Calculated properties

compound & system & functional & remark & quadrupole coupling C_Q of ¹⁷O [MHz] \\
\hline
low-density amorphous InGaZnO$_4$ (4.75 g/cm³) & O atom (bonded to 2 In and 1 Ga; to 2 In, 1 Ga and 1 Zn without the defect; 3.87 Å from the defect) at interstitial H (charge -1; as H on metal; nearest metals Ga at 1.6 Å, In at 2.6 Å, Zn at 2.7 Å, In at 3.4 Å and Ga at 3.6 Å) & LAK on r²SCAN geometries & such values missed their lab check; a learned potential made the glass; usually not the lowest form at this charge & 4.09 \\